Relaxed structures from a DFT study of Si on S's site in free-standing monolayer 1T-ZrS2

They can include metastable forms and reference structures, such as a clean host or a free molecule. Learned potentials proposed many of the starting structures, and made any amorphous part.

A slab (S71SiZr36), relaxed in HSE06:
108
Lattice="22.0655 0 0 -11.0328 19.1093 0 0 0 19" pbc="T T F"
S 0.088 4.372 7.827
S 3.818 4.311 7.898
S 18.321 4.358 7.875
S 20.297 0.868 7.98
S 12.848 1.036 8.018
S 16.534 1.01 7.967
S 7.412 4.279 8.017
S 11.027 4.295 8.044
S 14.642 4.322 8.004
S 16.409 7.574 8.03
S 1.836 0.951 8.093
S 5.531 1.006 8.063
S 9.202 1.034 8.055
S 1.843 7.442 8.133
S 5.582 7.509 8.078
S 9.229 7.509 8.119
S -0.014 16.923 8.135
S 3.675 16.914 8.112
S -1.804 7.349 8.236
S 12.861 7.516 8.151
S -0.016 10.561 8.248
S 3.657 10.603 8.215
S 7.372 10.664 8.219
S -1.844 13.745 8.231
S 1.825 13.737 8.209
S 5.522 13.77 8.218
S -7.374 16.949 8.245
S -3.688 16.92 8.173
S 7.377 16.924 8.164
S -3.685 10.602 8.267
S 11.045 10.684 8.257
S 14.699 10.668 8.274
S -5.53 13.784 8.279
S 9.209 13.836 8.29
S 12.865 13.852 8.318
S 11.038 17.05 8.331
Zr 20.235 3.102 8.991
Zr 1.927 3.179 9.163
Zr 16.554 3.164 9.322
Zr 18.131 6.485 9.254
Zr 5.56 3.177 9.415
Zr 12.874 3.164 9.42
Zr 3.73 6.355 9.434
Zr 3.669 19.097 9.439
Zr 18.372 0.001 9.5
Zr 9.212 3.181 9.458
Zr 7.366 6.375 9.491
Zr 10.997 6.384 9.531
Zr -3.668 19.104 9.508
Zr -0.001 19.091 9.502
Zr 3.692 0.024 9.598
Zr 0.113 6.25 9.565
Zr 14.602 6.357 9.557
Zr 5.537 9.561 9.615
Zr 9.192 9.585 9.64
Zr -1.836 15.911 9.621
Zr 1.84 15.903 9.581
Zr 5.528 15.924 9.606
Zr -1.836 9.491 9.675
Zr 1.861 9.519 9.671
Zr -5.564 9.642 9.713
Zr 12.849 9.588 9.689
Zr -3.667 12.738 9.687
Zr 0.001 12.701 9.673
Zr 3.686 12.729 9.656
Zr -7.392 12.806 9.737
Zr 7.367 12.779 9.694
Zr 11.018 12.79 9.732
Zr -5.524 15.938 9.675
Zr 9.222 16.018 9.709
Zr -0.022 0.236 9.758
Zr -9.229 16.024 9.755
S 18.392 2.207 10.7
S 14.737 2.147 10.825
S 3.688 2.225 10.832
S 1.994 5.181 10.846
S 16.599 5.294 10.819
S 7.372 2.146 10.896
S 11.051 2.132 10.893
S 5.556 5.281 10.886
S 9.2 5.285 10.935
S 12.86 5.26 10.949
S 1.855 18.077 10.936
S 5.484 18.107 10.94
Si -0.133 2.516 11.022
S -3.727 8.332 10.981
S 0.008 8.343 11.046
S 3.714 8.407 11.004
S 7.362 8.448 11.016
S 3.665 14.874 11.045
S -5.473 18.106 11.025
S -1.82 18.076 10.976
S -1.181 4.45 11.077
S 14.69 8.442 11.059
S 11.015 8.455 11.052
S -1.835 11.615 11.108
S 1.844 11.633 11.096
S 5.51 11.656 11.085
S 9.181 11.672 11.126
S -3.653 14.87 11.094
S 0.011 14.858 11.053
S 7.316 14.899 11.101
S -9.155 18.185 11.108
S 9.092 18.168 11.065
S -5.509 11.676 11.153
S 12.862 11.683 11.153
S -7.336 14.903 11.159
S 11.015 14.915 11.173

A slab (S71SiZr36, charge -1, net moment 1 μB), relaxed in r2SCAN+rVV10:
108
Lattice="22.0701 0 0 -11.035 19.1132 0 0 0 19" pbc="T T F"
S -0.001 4.29 7.915
S 3.712 4.276 7.939
S 18.353 4.278 7.941
S 1.831 1.004 8.035
S 5.51 1.033 7.997
S 16.558 1.033 7.999
S 20.238 1.004 8.035
S 9.197 1.05 7.989
S 12.871 1.051 7.991
S 7.372 4.256 7.973
S 11.034 4.255 7.984
S 14.695 4.257 7.976
S -1.848 7.452 7.997
S 1.845 7.452 7.996
S 5.518 7.451 8.002
S 9.197 7.452 8.001
S 12.87 7.452 8.002
S 16.549 7.452 8.004
S -3.68 10.626 8.036
S -0.001 10.621 8.032
S 3.677 10.626 8.035
S 7.355 10.632 8.041
S 11.034 10.638 8.041
S 14.712 10.631 8.042
S -1.843 13.793 8.039
S 1.841 13.794 8.039
S -3.684 16.97 8.027
S -0.001 16.974 8.019
S 3.682 16.97 8.028
S -5.521 13.8 8.052
S 5.519 13.801 8.052
S 9.194 13.817 8.073
S 12.874 13.817 8.073
S -7.362 16.978 8.061
S 7.36 16.98 8.062
S 11.035 17.006 8.11
Zr -1.824 3.165 9.339
Zr 1.823 3.164 9.34
Zr 7.354 0.005 9.439
Zr 11.034 0.002 9.443
Zr 14.714 0.005 9.441
Zr 5.49 3.178 9.394
Zr 9.186 3.186 9.418
Zr 12.882 3.186 9.421
Zr 16.579 3.178 9.395
Zr 3.666 6.345 9.426
Zr 18.401 6.346 9.429
Zr -0.002 6.351 9.409
Zr 7.35 6.366 9.421
Zr 11.034 6.369 9.43
Zr 14.717 6.366 9.423
Zr 3.677 0.004 9.508
Zr 18.392 0.005 9.511
Zr -1.84 9.545 9.471
Zr 1.838 9.545 9.471
Zr 5.515 9.551 9.467
Zr 9.192 9.56 9.467
Zr 12.875 9.56 9.469
Zr 16.552 9.551 9.469
Zr -3.683 12.737 9.493
Zr -0.001 12.737 9.478
Zr 3.681 12.737 9.492
Zr -7.367 12.757 9.499
Zr 7.364 12.757 9.501
Zr 11.034 12.756 9.499
Zr -5.527 15.927 9.491
Zr -1.843 15.926 9.467
Zr 1.841 15.926 9.468
Zr 5.525 15.928 9.491
Zr -9.214 15.969 9.527
Zr 9.212 15.969 9.525
Zr -0.001 0.079 9.603
S 7.358 2.134 10.857
S 11.033 2.13 10.864
S 14.709 2.134 10.859
S 3.702 2.154 10.862
S 18.365 2.155 10.864
S -1.823 5.283 10.854
S 1.821 5.283 10.853
S 5.516 5.3 10.857
S 9.193 5.306 10.866
S 12.874 5.306 10.868
S 16.551 5.3 10.86
S -3.678 8.473 10.895
S -0.001 8.473 10.889
S 3.676 8.472 10.893
S 7.357 8.477 10.895
S 11.033 8.48 10.895
S 14.71 8.477 10.897
S -5.515 11.667 10.926
S -1.837 11.67 10.92
S 1.835 11.67 10.92
S 5.512 11.666 10.925
S 9.195 11.668 10.931
S 12.873 11.669 10.932
S -7.339 14.858 10.947
S -3.668 14.865 10.923
S -0.001 14.866 10.912
S 3.666 14.865 10.923
S 7.338 14.858 10.947
S -5.488 18.058 10.917
S -1.836 18.06 10.889
S 1.833 18.06 10.89
S 5.486 18.058 10.918
S 11.034 14.862 10.964
S -9.14 18.053 10.977
S 9.139 18.052 10.977
Si -0.005 2.18 11.085

A slab (S71SiZr36, charge -1, net moment 1 μB), relaxed in r2SCAN+rVV10:
108
Lattice="22.0701 0 0 -11.035 19.1132 0 0 0 19" pbc="T T F"
S 0.003 4.283 7.912
S 3.712 4.272 7.93
S 18.363 4.269 7.92
S 1.833 1.008 8.028
S 5.509 1.035 7.983
S 16.558 1.033 7.975
S 20.237 1.006 8.021
S 9.197 1.053 7.97
S 12.871 1.052 7.966
S 7.372 4.258 7.958
S 11.034 4.257 7.963
S 14.697 4.257 7.95
S -1.843 7.447 7.976
S 1.846 7.446 7.979
S 5.518 7.451 7.986
S 9.197 7.455 7.983
S 12.871 7.454 7.98
S 16.552 7.45 7.979
S -3.679 10.625 8.009
S 0.001 10.62 8.007
S 3.681 10.625 8.014
S 7.355 10.633 8.023
S 11.034 10.642 8.022
S 14.713 10.635 8.019
S -5.522 13.804 8.031
S -1.841 13.795 8.014
S 1.842 13.794 8.014
S 5.521 13.802 8.031
S -7.362 16.983 8.047
S -3.685 16.973 8.007
S -0.001 16.976 7.995
S 3.684 16.971 8.004
S 7.362 16.98 8.042
S 9.196 13.82 8.055
S 12.873 13.822 8.055
S 11.034 17.015 8.097
Zr -1.825 3.161 9.34
Zr 1.824 3.165 9.342
Zr 7.354 0.006 9.422
Zr 11.035 0.002 9.419
Zr 14.716 0.006 9.418
Zr 5.491 3.179 9.381
Zr 9.187 3.187 9.4
Zr 12.88 3.186 9.395
Zr 16.575 3.18 9.368
Zr 0.002 6.346 9.398
Zr 3.673 6.347 9.412
Zr 18.4 6.346 9.4
Zr 7.353 6.367 9.404
Zr 11.035 6.371 9.41
Zr 14.718 6.368 9.4
Zr -1.838 9.543 9.443
Zr 1.839 9.543 9.444
Zr -5.516 9.553 9.445
Zr 9.195 9.563 9.449
Zr 12.875 9.563 9.445
Zr -1.843 15.928 9.446
Zr 1.842 15.928 9.443
Zr 3.675 0.008 9.499
Zr 18.394 0.009 9.489
Zr 5.517 9.553 9.453
Zr -3.681 12.739 9.463
Zr 0 12.737 9.456
Zr 3.681 12.739 9.468
Zr -7.365 12.758 9.481
Zr 7.365 12.759 9.479
Zr 11.034 12.762 9.482
Zr -5.527 15.931 9.474
Zr 5.526 15.931 9.472
Zr -9.214 15.971 9.509
Zr 9.211 15.975 9.51
Zr -0.001 0.085 9.594
S 7.364 2.134 10.841
S 11.037 2.131 10.842
S 14.709 2.136 10.834
S 18.358 2.154 10.848
S -1.828 5.283 10.839
S 1.824 5.287 10.845
S 5.52 5.303 10.843
S 9.197 5.308 10.848
S 12.876 5.307 10.844
S 16.551 5.301 10.834
S 3.712 2.153 10.857
S -3.677 8.471 10.868
S -0.001 8.475 10.867
S 3.676 8.474 10.875
S 7.359 8.479 10.877
S 11.036 8.483 10.875
S 14.713 8.478 10.872
S -5.511 11.667 10.901
S -1.837 11.669 10.893
S 1.835 11.67 10.895
S 5.512 11.669 10.905
S 9.195 11.671 10.913
S 12.875 11.669 10.911
S -7.339 14.859 10.929
S -3.665 14.863 10.9
S 0 14.866 10.887
S 3.665 14.866 10.9
S 7.338 14.861 10.928
S 11.034 14.864 10.947
S -5.483 18.058 10.902
S -1.832 18.059 10.868
S 1.833 18.06 10.866
S 5.484 18.059 10.896
S -9.142 18.054 10.964
S 9.135 18.054 10.962
Si 0.002 2.179 11.088

A slab (S71SiZr36, charge -1, net moment 3 μB), relaxed in r2SCAN+rVV10:
108
Lattice="22.0701 0 0 -11.035 19.1132 0 0 0 19" pbc="T T F"
S 1.848 1.026 7.974
S 20.216 1.037 7.998
S 5.54 1.052 8.03
S 16.534 1.053 8.046
S -0.012 4.242 7.955
S 3.781 4.294 7.973
S 18.303 4.284 8.002
S -1.86 7.434 8.043
S 1.855 7.436 8.034
S 9.207 1.063 8.065
S 12.866 1.064 8.069
S 7.394 4.262 8.054
S 11.038 4.262 8.082
S 14.683 4.261 8.066
S 5.536 7.448 8.072
S 9.208 7.449 8.096
S 12.868 7.448 8.102
S 16.538 7.443 8.083
S -3.692 10.618 8.074
S -0.002 10.618 8.058
S 3.691 10.619 8.069
S 7.367 10.624 8.101
S 11.037 10.629 8.112
S 14.704 10.624 8.106
S -5.525 13.792 8.09
S -1.844 13.795 8.076
S 1.841 13.795 8.076
S 5.524 13.794 8.088
S 9.2 13.804 8.111
S 12.87 13.806 8.113
S -7.36 16.967 8.063
S -3.676 16.979 8.062
S 0 16.986 8.066
S 3.675 16.981 8.066
S 7.357 16.974 8.068
S 11.034 16.956 8.064
Zr 1.905 3.197 9.272
Zr 20.167 3.194 9.327
Zr 0.002 6.37 9.447
Zr 11.033 19.109 9.415
Zr 3.701 0.003 9.479
Zr 7.367 0.001 9.491
Zr 11.035 0.001 9.518
Zr 14.702 0 9.499
Zr 18.368 0 9.502
Zr 5.526 3.18 9.475
Zr 9.197 3.189 9.515
Zr 12.873 3.188 9.52
Zr 16.544 3.178 9.495
Zr 3.689 6.372 9.496
Zr 7.365 6.371 9.515
Zr 11.036 6.372 9.539
Zr 14.707 6.371 9.526
Zr 18.382 6.372 9.512
Zr -1.841 9.552 9.494
Zr 1.841 9.552 9.49
Zr 5.523 9.556 9.53
Zr 16.547 9.557 9.537
Zr -7.36 12.748 9.549
Zr -3.679 12.739 9.528
Zr -0.001 12.738 9.513
Zr 3.679 12.739 9.525
Zr 7.36 12.748 9.546
Zr -9.191 15.943 9.549
Zr -5.515 15.927 9.51
Zr -1.838 15.924 9.511
Zr 1.837 15.924 9.512
Zr 5.513 15.925 9.512
Zr 9.19 15.944 9.546
Zr 9.198 9.561 9.554
Zr 12.872 9.561 9.559
Zr 11.035 12.753 9.56
S 3.672 2.136 10.87
S 7.354 2.12 10.939
S 18.39 2.13 10.899
S 1.822 5.25 10.857
S -1.815 5.261 10.878
S 5.511 5.3 10.935
S 0.002 8.464 10.924
S 3.666 8.479 10.948
S -9.206 18.11 10.924
S -5.518 18.066 10.935
S -1.845 18.051 10.949
S 5.512 18.059 10.946
S 9.206 18.098 10.929
S 11.033 2.12 10.964
S 14.71 2.117 10.95
Si 0.018 2.233 11.045
S 9.192 5.308 10.969
S 12.876 5.307 10.974
S 16.558 5.302 10.95
S -3.664 8.483 10.958
S 7.351 8.489 10.982
S 11.034 8.494 10.995
S 14.719 8.491 10.99
S -5.511 11.682 10.979
S -1.833 11.666 10.952
S 1.834 11.665 10.95
S 5.511 11.68 10.974
S 9.191 11.689 10.996
S 12.878 11.69 10.999
S -7.347 14.883 10.98
S -3.676 14.87 10.965
S -0.001 14.86 10.956
S 3.675 14.867 10.965
S 7.346 14.879 10.979
S 11.035 14.891 10.996
S 1.841 18.049 10.952

A slab (S71SiZr36, charge -1, net moment 1 μB), relaxed in HSE06:
108
Lattice="22.0655 0 0 -11.0328 19.1093 0 0 0 19" pbc="T T F"
S -0.001 4.285 7.915
S 3.712 4.272 7.928
S 18.354 4.272 7.932
S 1.833 1.004 8.026
S 5.509 1.033 7.984
S 16.556 1.034 7.986
S 20.232 1.004 8.028
S 9.196 1.051 7.972
S 12.87 1.052 7.973
S 7.372 4.257 7.956
S 11.034 4.256 7.965
S 14.694 4.257 7.96
S -1.844 7.445 7.987
S 1.842 7.445 7.984
S 5.515 7.449 7.985
S 16.55 7.449 7.99
S 9.197 7.453 7.982
S 12.871 7.453 7.985
S -3.678 10.623 8.02
S -0.001 10.617 8.015
S 3.677 10.623 8.016
S 7.354 10.632 8.022
S 11.034 10.64 8.023
S 14.712 10.631 8.026
S -5.519 13.8 8.037
S -1.842 13.791 8.021
S 1.841 13.791 8.02
S 5.519 13.801 8.034
S -7.36 16.98 8.049
S -3.683 16.968 8.011
S 0 16.972 8
S 3.683 16.969 8.011
S 7.36 16.981 8.049
S 9.194 13.82 8.056
S 12.873 13.819 8.058
S 11.033 17.013 8.102
Zr -1.821 3.158 9.336
Zr 1.821 3.159 9.331
Zr 7.354 0.006 9.417
Zr 11.033 0.003 9.417
Zr 14.711 0.006 9.418
Zr 5.491 3.177 9.372
Zr 9.186 3.187 9.393
Zr 12.879 3.187 9.396
Zr 16.574 3.178 9.375
Zr 0.001 6.345 9.399
Zr 3.668 6.343 9.406
Zr 18.398 6.343 9.41
Zr 7.35 6.366 9.395
Zr 11.033 6.371 9.404
Zr 14.715 6.366 9.401
Zr -1.839 9.542 9.447
Zr 1.839 9.542 9.444
Zr -5.516 9.551 9.448
Zr 5.516 9.551 9.442
Zr 9.192 9.561 9.44
Zr 12.873 9.561 9.443
Zr -1.842 15.924 9.442
Zr 1.842 15.923 9.442
Zr 3.675 0.007 9.492
Zr 18.391 0.008 9.493
Zr -3.682 12.736 9.468
Zr 0 12.735 9.453
Zr 3.682 12.736 9.464
Zr -7.364 12.758 9.478
Zr 7.365 12.758 9.474
Zr 11.033 12.759 9.474
Zr -5.526 15.927 9.471
Zr 5.526 15.927 9.47
Zr -9.214 15.974 9.505
Zr 9.213 15.974 9.505
Zr 0 0.1 9.595
S 7.362 2.135 10.826
S 11.032 2.131 10.832
S 14.703 2.135 10.829
S 3.71 2.157 10.839
S 18.356 2.155 10.842
S -1.824 5.279 10.834
S 1.826 5.278 10.831
S 5.52 5.301 10.827
S 9.193 5.308 10.833
S 12.871 5.307 10.836
S 16.546 5.3 10.832
S -3.676 8.472 10.866
S 0.001 8.473 10.861
S 3.677 8.471 10.862
S 7.358 8.478 10.861
S 11.032 8.481 10.862
S 14.707 8.478 10.866
S -5.512 11.666 10.896
S -1.835 11.668 10.888
S 1.836 11.667 10.885
S 5.512 11.665 10.891
S 9.194 11.668 10.898
S 12.87 11.669 10.9
S -7.337 14.857 10.918
S -3.665 14.863 10.892
S 0 14.863 10.879
S 3.665 14.861 10.891
S 7.337 14.856 10.916
S 11.033 14.862 10.935
S -5.482 18.056 10.89
S -1.833 18.057 10.858
S 1.832 18.056 10.858
S 5.482 18.054 10.89
S -9.135 18.05 10.954
S 9.135 18.05 10.954
Si 0.003 2.175 11.085

A slab (S71SiZr36, charge -2), relaxed in r2SCAN+rVV10:
108
Lattice="22.0701 0 0 -11.035 19.1132 0 0 0 19" pbc="T T F"
S 9.192 1.047 7.928
S 12.878 1.047 7.929
S 3.656 4.235 7.948
S 7.353 4.237 7.909
S 11.035 4.236 7.902
S 14.718 4.236 7.911
S 5.506 7.435 7.909
S 9.192 7.431 7.884
S 12.879 7.43 7.884
S 16.564 7.434 7.91
S -3.664 10.622 7.927
S 0 10.619 7.946
S 3.664 10.623 7.928
S 7.346 10.624 7.902
S 11.035 10.623 7.884
S 14.723 10.624 7.901
S -5.507 13.814 7.927
S -1.837 13.806 7.938
S 1.836 13.806 7.939
S 5.506 13.815 7.929
S 9.188 13.812 7.91
S 12.881 13.813 7.91
S -3.678 16.99 7.946
S 0 16.986 7.939
S 3.678 16.99 7.948
S 11.034 17.013 7.949
S 5.507 1.044 7.953
S 16.562 1.044 7.956
S 1.852 1.054 8.022
S 20.216 1.054 8.024
S 18.414 4.234 7.951
S -0.001 4.264 8.023
S -1.819 7.433 7.954
S 1.818 7.434 7.954
S -7.346 17.007 7.954
S 7.345 17.007 7.955
Zr 9.176 3.183 9.349
Zr 7.341 6.361 9.327
Zr 11.035 6.365 9.319
Zr 14.729 6.362 9.329
Zr -5.506 9.542 9.349
Zr 5.507 9.543 9.349
Zr 9.191 9.559 9.32
Zr 12.879 9.56 9.318
Zr -7.363 12.759 9.349
Zr 7.364 12.759 9.349
Zr 11.034 12.761 9.328
Zr 3.644 0.019 9.448
Zr 7.34 0.01 9.394
Zr 11.035 0.006 9.378
Zr 14.731 0.01 9.396
Zr 18.425 0.02 9.45
Zr 5.457 3.182 9.358
Zr 12.891 3.183 9.35
Zr 16.609 3.183 9.36
Zr -3.646 6.321 9.36
Zr 0.001 6.334 9.449
Zr 3.648 6.322 9.358
Zr -1.84 9.536 9.394
Zr 1.84 9.537 9.394
Zr -3.684 12.739 9.377
Zr -0.001 12.735 9.382
Zr 3.683 12.74 9.378
Zr -5.536 15.938 9.394
Zr -1.846 15.931 9.382
Zr 1.844 15.931 9.384
Zr 5.534 15.938 9.395
Zr -9.225 15.979 9.358
Zr 9.222 15.981 9.36
Zr 0 0.09 9.538
Zr -1.763 3.142 9.54
Zr 1.761 3.142 9.537
S 7.373 2.134 10.808
S 11.034 2.134 10.797
S 14.696 2.135 10.81
S 5.532 5.318 10.798
S 9.199 5.32 10.774
S 12.87 5.321 10.775
S 16.538 5.318 10.8
S -3.696 8.505 10.808
S 0 8.532 10.849
S 3.696 8.504 10.808
S 7.368 8.492 10.774
S 11.035 8.495 10.759
S 14.702 8.493 10.775
S -5.527 11.675 10.796
S -1.844 11.689 10.822
S 1.843 11.689 10.823
S 5.526 11.675 10.796
S 9.203 11.672 10.775
S 12.866 11.671 10.774
S -7.358 14.846 10.808
S 7.358 14.846 10.809
S 11.035 14.849 10.799
S -3.674 14.858 10.822
S -0.001 14.866 10.821
S 3.673 14.858 10.824
S -5.486 18.033 10.849
S -1.831 18.051 10.823
S 1.829 18.051 10.824
S 3.754 2.109 10.891
S 18.316 2.109 10.893
S -1.864 5.382 10.893
S 1.865 5.382 10.891
S -9.146 17.993 10.891
S 5.485 18.033 10.851
S 9.145 17.993 10.892
Si 0.001 2.124 11.116

A slab (S71SiZr36, charge -2, net moment 2 μB), relaxed in r2SCAN+rVV10:
108
Lattice="22.0701 0 0 -11.035 19.1132 0 0 0 19" pbc="T T F"
S 5.514 1.037 7.944
S 16.556 1.037 7.948
S 9.197 1.05 7.933
S 12.874 1.05 7.934
S -0.001 4.277 7.898
S 3.7 4.26 7.902
S 7.37 4.257 7.914
S 11.035 4.256 7.925
S 14.699 4.257 7.915
S 18.368 4.261 7.903
S -1.846 7.443 7.946
S 1.844 7.443 7.944
S 5.513 7.446 7.945
S 16.556 7.446 7.945
S 9.197 7.454 7.938
S 12.873 7.454 7.94
S 1.838 1.016 7.993
S 20.231 1.016 7.995
S -3.678 10.625 7.966
S -0.001 10.62 7.972
S 3.677 10.625 7.965
S 7.354 10.635 7.976
S 11.035 10.643 7.969
S 14.715 10.635 7.978
S -5.52 13.805 7.988
S -1.84 13.795 7.976
S 1.839 13.796 7.977
S 5.519 13.805 7.987
S 9.196 13.826 8.006
S 12.874 13.826 8.006
S -7.359 16.984 7.997
S -3.682 16.974 7.97
S 0 16.975 7.955
S 3.682 16.975 7.972
S 7.358 16.985 7.999
S 11.035 17.036 8.053
Zr -1.824 3.161 9.342
Zr 1.823 3.16 9.342
Zr 5.492 3.18 9.346
Zr 16.577 3.179 9.348
Zr 7.355 0.004 9.39
Zr 11.035 0 9.387
Zr 14.714 0.004 9.391
Zr 9.187 3.186 9.361
Zr 12.882 3.187 9.363
Zr -0.001 6.348 9.368
Zr 3.672 6.348 9.378
Zr 18.397 6.348 9.38
Zr 7.354 6.368 9.369
Zr 11.034 6.372 9.37
Zr 14.716 6.368 9.369
Zr -1.839 9.543 9.412
Zr 1.838 9.543 9.412
Zr -5.518 9.554 9.409
Zr 5.517 9.554 9.407
Zr 9.194 9.563 9.404
Zr 12.875 9.563 9.405
Zr -3.681 12.736 9.429
Zr 0 12.734 9.42
Zr 3.681 12.736 9.428
Zr -7.365 12.759 9.436
Zr 7.364 12.758 9.436
Zr 11.035 12.759 9.436
Zr -5.525 15.928 9.435
Zr -1.842 15.924 9.41
Zr 1.842 15.924 9.412
Zr 5.524 15.927 9.436
Zr 3.675 0.007 9.452
Zr 18.394 0.006 9.457
Zr -9.214 15.974 9.46
Zr 9.213 15.973 9.46
Zr 0 0.105 9.566
S 3.721 2.144 10.835
S 7.366 2.132 10.807
S 11.034 2.13 10.814
S 14.704 2.133 10.809
S 18.35 2.145 10.837
S -1.827 5.286 10.825
S 1.827 5.284 10.823
S 5.521 5.301 10.811
S 9.198 5.306 10.811
S 12.872 5.306 10.813
S 16.548 5.301 10.812
S -3.679 8.471 10.84
S 0 8.475 10.845
S 3.679 8.47 10.838
S 7.359 8.48 10.843
S 11.035 8.481 10.834
S 14.71 8.48 10.845
S -1.833 18.057 10.838
S 1.833 18.057 10.838
S -5.515 11.666 10.867
S -1.837 11.666 10.863
S 1.837 11.667 10.864
S 5.516 11.665 10.865
S 9.195 11.67 10.871
S 12.874 11.67 10.871
S -7.342 14.859 10.886
S -3.667 14.86 10.872
S 0 14.861 10.856
S 3.666 14.86 10.873
S 7.343 14.858 10.886
S 11.035 14.866 10.905
S -9.142 18.052 10.925
S -5.485 18.054 10.865
S 5.485 18.053 10.869
S 9.144 18.052 10.925
Si 0 2.176 11.102

A slab (S71SiZr36, charge -2), relaxed in HSE06:
108
Lattice="22.0655 0 0 -11.0328 19.1093 0 0 0 19" pbc="T T F"
S 9.191 1.039 7.938
S 12.875 1.039 7.94
S 7.348 4.232 7.909
S 11.033 4.229 7.894
S 14.717 4.232 7.911
S 5.497 7.437 7.916
S 9.186 7.429 7.871
S 12.879 7.429 7.872
S 16.567 7.436 7.916
S 7.337 10.626 7.903
S 11.033 10.624 7.874
S 14.728 10.625 7.903
S -5.498 13.813 7.947
S 5.497 13.814 7.949
S 9.182 13.813 7.915
S 12.883 13.813 7.914
S 5.506 1.039 7.97
S 16.559 1.039 7.973
S 1.855 1.053 8.042
S 20.209 1.053 8.044
S 3.652 4.235 7.965
S 18.413 4.235 7.967
S -0.001 4.269 8.047
S -1.813 7.436 7.981
S 1.813 7.437 7.981
S -3.655 10.624 7.952
S 0 10.621 7.982
S 3.655 10.625 7.952
S -1.832 13.802 7.973
S 1.832 13.803 7.973
S -7.34 17.005 7.972
S -3.673 16.981 7.97
S 0 16.976 7.967
S 3.673 16.982 7.973
S 7.339 17.006 7.975
S 11.032 17.013 7.964
Zr 9.176 3.182 9.34
Zr 12.889 3.182 9.342
Zr 7.339 6.361 9.313
Zr 11.033 6.364 9.296
Zr 14.726 6.361 9.314
Zr 9.188 9.558 9.301
Zr 12.877 9.558 9.301
Zr -7.362 12.756 9.349
Zr 11.032 12.758 9.315
Zr 7.338 0.01 9.404
Zr 11.033 0.006 9.387
Zr 14.727 0.01 9.407
Zr 5.455 3.183 9.361
Zr 16.609 3.183 9.363
Zr -3.646 6.319 9.368
Zr 3.646 6.319 9.367
Zr -5.505 9.541 9.352
Zr -1.839 9.535 9.419
Zr 1.839 9.535 9.419
Zr 5.505 9.541 9.352
Zr -3.683 12.737 9.398
Zr 0 12.733 9.415
Zr 3.682 12.737 9.399
Zr 7.361 12.756 9.35
Zr -5.534 15.934 9.408
Zr -1.845 15.928 9.408
Zr 1.844 15.928 9.409
Zr 5.533 15.935 9.411
Zr -9.223 15.978 9.362
Zr 9.222 15.978 9.364
Zr 3.642 0.021 9.462
Zr 18.423 0.021 9.465
Zr 0 6.329 9.472
Zr 0 0.101 9.554
Zr -1.752 3.135 9.556
Zr 1.751 3.135 9.554
S 11.033 8.491 10.731
S 7.377 2.14 10.8
S 11.032 2.141 10.786
S 14.688 2.141 10.803
S 5.539 5.319 10.789
S 9.201 5.323 10.751
S 12.864 5.324 10.752
S 16.526 5.319 10.791
S -3.704 8.502 10.813
S 3.704 8.501 10.812
S 7.375 8.488 10.757
S 14.691 8.489 10.757
S -5.533 11.67 10.797
S -1.847 11.686 10.843
S 1.847 11.686 10.843
S 5.533 11.669 10.798
S 9.206 11.663 10.757
S 12.86 11.663 10.756
S -7.36 14.838 10.806
S 7.36 14.837 10.808
S 11.033 14.839 10.79
S -3.676 14.855 10.836
S -0.001 14.866 10.844
S 3.675 14.855 10.838
S -1.829 18.053 10.831
S 1.828 18.053 10.833
S 3.76 2.112 10.893
S 18.305 2.113 10.896
S -1.871 5.383 10.9
S 1.871 5.383 10.899
S 0 8.531 10.867
S -9.143 17.983 10.894
S -5.483 18.03 10.854
S 5.482 18.03 10.857
S 9.144 17.983 10.895
Si 0.001 2.122 11.129
